formula; system; theory; remark; ¹¹⁵In nuclear quadrupole coupling constant (C_Q) [MHz]; asymmetry parameter η of the electric field gradient tensor
a-InGaZnO4 (cooling rate 3 K/ps); "In atom (bonded to 5 O; 3.79 Å from the defect) at interstitial H (charge +1; as a hydroxyl; nearest metals Zn at 2.5 Å, Zn at 2.6 Å, In at 2.7 Å, Zn at 2.9 Å and Zn at 3.0 Å)"; DFT (r2SCAN); "such values missed their lab check, which had only other elements; a learned potential made the glass"; -147; 0.74